DFT results

Task: estimate the r²SCAN+D3(BJ)-ATM result for the (110) surface of HfAg4Zn5 (P4/mmm) (6.5 Å film) (remark: doubtful: it includes the strain energy of another functional's geometry).
Answer: surface energy σ 1.37 J m-2

Task: estimate the HSE03 result for Mn$_{5}$Fe$_{3}$Co$_{4}$Sn$_{2}$Si$_{2}$ (I$\bar{4}$2m).
Answer: density of states N(E) averaged over approximately E$_{F}$ ± 0.4 eV 0.497 states/eV per atom, spin polarization near the Fermi level -48.66 % and highest spin moment of any atom 3.878 Bohr magnetons